DFT results

When Zn2CuRu [Pm-3m] is calculated with MACE-MPA-0 (machine-learned potential), the volume is 13.3 Å³/atom. We ran DFT (r2SCAN) on AlAsSSe3 [P1] and found that its volume is 27.1 Å³/atom. When Ni3IrV4 [R-3m] (under an applied pressure of 6 GPa) is calculated with DFT (PBEsol), the lattice constant a is 4.076 Å, the lattice constant c is 19.95 Å, the density is 9.930 g/cm³, the mean distance to the nearest neighbour is 2.370 Å, the shortest distance from Ir to its first shell of neighbours is 2.591 Å and the longest distance from Ir to its first shell of neighbours is 2.711 Å. We ran hybrid DFT (HSE06) on CrLiRbO4 [P31c] and found that its calculated smallest direct gap is 4.571 eV. When Al2CuCo2IrMn2 [P-4m2] (P-4m2 chemical order, 100% hetero-pairs) is calculated with vdW-DF2, the density of states within about 0.4 eV of the Fermi level is 0.591 states/eV per atom, the spin polarisation near the Fermi level is 20.99 % and the largest spin moment on one atom is 2.897 μB. When FeLuSi [P-62m] is calculated with hybrid DFT (HSE06) (remark: doubtful: the cell isn't fully relaxed), the net magnetic moment is 0.96 μB/atom. We ran rev-vdW-DF2+SOC on Au5Co [P4/mmm] and found that its calculated band gap is 0.00 eV. We ran DFT (PBEsol) on wolframite-type NiMoO4 [P2/c] and found that its volume is 10.2 Å³/atom. When NiPdPt2Sc4 [R-3m] (under an applied pressure of 12 GPa) is calculated with DFT (r2SCAN), the volume is 16.1 Å³/atom. We ran TM on ordered Mn2FeGe0.5Si0.5 [P-4m2] (biaxial ε_∥ = -3.6%, (001) plane) (remark: doubtful) and found that its net magnetic moment is 0.50 μB/atom. When NiRh3 [R-3m] (with the lattice vectors of Co3Ni) is calculated with DFT (PBEsol), the mean distance to the nearest neighbour is 2.397 Å and the mean distance from the Rh site to its 12 nearest neighbours is 2.460 Å. When ordered Mg0.5Zn0.5S0.5Se0.5 [R3m] is calculated with DFT (r2SCAN), the mean electron effective mass is 0.20 m_e.